{"compound": "BeNaAgSiSe4", "space_group": "C2", "method": "HSE06", "total energy minus that of the I-4 configuration in which 100% of pairs are unlike [meV/atom]": 35.51}
{"compound": "LiBGeS4", "space_group": "C2", "method": "r2SCAN", "total energy minus that of the I-4 configuration in which 100% of pairs are unlike [meV/atom]": 146.8}
{"compound": "OsRbCsO4", "space_group": "I-4", "system": "I-4 site ordering, fraction of unlike pairs = 78%", "method": "LDA", "remark": "doubtful: it includes the strain energy of another functional's geometry", "total energy minus that of the I-4 configuration in which 100% of pairs are unlike [meV/atom]": -1.356}
{"compound": "KGaGeO4", "space_group": "I-4", "system": "I-4 order with 33% unlike pairs", "method": "PBEsol", "total energy minus that of the I-4 configuration in which 100% of pairs are unlike [meV/atom]": 63.08}
{"compound": "PbCuAsS4", "space_group": "I-4", "system": "I-4 order with 33% unlike pairs", "method": "SevenNet-0 (machine-learned potential)", "total energy minus that of the I-4 configuration in which 100% of pairs are unlike [meV/atom]": 39.07}
{"compound": "AgCaAsS4", "space_group": "C2", "method": "PBEsol", "remark": "doubtful: the cells may differ in a second way, such as a distortion that only some of them made, so their differences needn't come from the stated change", "total energy minus that of the I-4 configuration in which 100% of pairs are unlike [meV/atom]": -25.76}
{"compound": "GaKSiS4", "space_group": "C2", "method": "PBEsol", "total energy minus that of the I-4 configuration in which 100% of pairs are unlike [meV/atom]": 30.01, "hole eff. mass (directional harmonic avg.) [m_0]": 2.440}